compound	space group	theory	remark	result
Nb10Si7	P-31m	DFT-LDA	-	density of states within about 0.4 eV of the Fermi energy 0.507 states/eV per atom
Co2Ni2IrAl5	C2/m	r2SCAN meta-GGA	-	mean Ni–neighbor distance (8 nearest neighbors) 2.484 angstrom; mean Ir–neighbor distance (8 nearest neighbors) 2.525 angstrom
KInP	P-1	DFT (PBEsol)	doubtful: it relaxed to a cell whose proportions differ from the given one's by over 8%	hole conductivity effective mass (directional harmonic mean) 0.932 m_0
Fe2Al3	I4/mmm	MACE-MPA-0 (machine-learned potential)	-	lowest optical-branch frequency at the BZ center (negative for an imaginary mode) 170.1 cm⁻¹